amorphous In-Ga-Zn oxide (In:Ga:Zn = 1:1:2), O atom (bonded to 2 Ga and 1 Zn; 3.34 Å from the defect) at an O vacancy holding one H (charge +1; as H on metal; the missing O was bonded to 1 In, 1 Ga and 2 Zn; nearest metals Zn at 1.9 Å, Zn at 1.9 Å, In at 2.3 Å, Ga at 2.9 Å and Ga at 3.6 Å) | HSE06 on r²SCAN geometries (remark: such values missed their lab check; a learned potential made the glass) | ¹⁷O quadrupolar coupling constant C_Q: 5.93 MHz
clean (110) surface of tungsten, reaction HfCp(NMe2)3 → C11H22HfN3* + H* (by C-H scission; HfCp(NMe2)3 = (cyclopentadienyl)tris(dimethylamido)hafnium) at a full inhibitor layer of 1,3-dimethylimidazol-2-ylidene (bound by IMe → C5H7N2* + ½ H2; 3.4 per nm²), in-plane cell area 1.48 nm², pressure of the gas 10 Pa | transition-state theory on r²SCAN+rVV10 (remark: not checked against measurements; an unconfirmed saddle; with estimated vibrations) | Arrhenius activation energy at 250 °C, relative to the adsorbed state: 1.69 eV | log10 of the prefactor of the reaction from the adsorbed state in s⁻¹ at 250 °C: 8.2 | decadic logarithm of the rate coefficient in s⁻¹ for reaction out of the adsorbed state at 250 °C: -8.1 | log10 of the reaction probability at 250 °C: -20.3